Computed values

Mg4ZnSe5 (space group R3m) was studied in r2SCAN+rVV10, where its Zn-site Vzz equals -0.77 ×10²¹ V/m², its Zn quadrupolar asymmetry parameter ηQ equals 0.00, its unsigned quadrupole coupling constant (QCC) of Zn equals 2.28 MHz and its Zn NQR frequency ν_NQR (highest line) equals 0.685 MHz. Within DFT-r2SCAN, NbMnPd2 (space group P4/mmm) is found to have a 4d orbital population per Nb atom (occupied states) of 4.2, a normalized first moment of the occupied Nb 4d projected density of states about EF of -2.77 eV, a 3d orbital population per Mn atom (occupied states) of 5.6, a normalized first moment of the occupied Mn 3d projected density of states about EF of -2.79 eV, a 4d orbital population per Pd atom (occupied states) of 9.2 and a normalized first moment of the occupied Pd 4d projected density of states about EF of -3.85 eV. La2Pt4AgSb3 (space group P-4m2) was studied in DFT-r2SCAN, where its ΔEf equals -0.92 eV per atom. ordered BiTe0.5S2.5 (space group Cmcm) was studied in r2SCAN+rVV10, where its 6s orbital population per Bi atom (occupied states) equals 1.9, its centroid of the occupied Bi 6s PDOS (E_VBM = 0) equals -10.02 eV, its 6p orbital population per Bi atom (occupied states) equals 2.2, its 5s orbital population per Te atom (occupied states) equals 1.9, its centroid of the occupied Te 5s PDOS (E_VBM = 0) equals -11.60 eV and its 5p orbital population per Te atom (occupied states) equals 3.1.